Computed values

HSE06+SOC run on SrSn2O3 (Pcca), holes finished: thermopower at 900 K for a doping level of 1e+18 cm⁻³ = 754 uV/K, thermopower at 900 K for a doping level of 1e+19 cm⁻³ = 556 uV/K, thermopower at 900 K for a doping level of 1e+20 cm⁻³ = 359 uV/K, thermopower at 900 K for a doping level of 1e+21 cm⁻³ = 172 uV/K
r2SCAN+U run on tetragonal CrNbVO₆ (P4₂nm, tetragonal) finished: computed minimum direct energy gap = 1.02 eV